## AlCu2Ni in P4/mmm
LDA results
energy of formation: -0.3 eV per atom

## Lu3C2 in P-3m1, lattice fixed to that of Y3C2
HSE06 results
calculated band gap: 0.0 eV